GaN, In_Ga-Mn_Ga associate, charge +1, spin 3/2, about C1 symmetry, nucleus: Mn with 4 N at 1.86 to 1.93 Å, part of the defect and with the most spin | PBEsol on HSE06 geometries (remark: transition-metal guests' couplings missed their lab check; the orbital term is left out, and may be large) | isotropic ⁵⁵Mn hyperfine coupling a -82.0 MHz | axial ⁵⁵Mn hyperfine coupling b (A∥ = a + 2b) -23.0 MHz
HfZrO4 (space group Pc), Mn_Hf, polar orthorhombic phase, Hf and Zr in alternate (001) planes, charge 0, spin 3/2, about C1 symmetry, nucleus: Mn with 6 O at 1.85 to 2.06 Å, part of the defect and with the most spin | DD-PBE0 on HSE06 geometries (remark: transition-metal guests' couplings missed their lab check; the orbital term is left out, and may be large) | isotropic ⁵⁵Mn hyperfine coupling a -125 MHz | axial ⁵⁵Mn hyperfine coupling b (A∥ = a + 2b) 6.44 MHz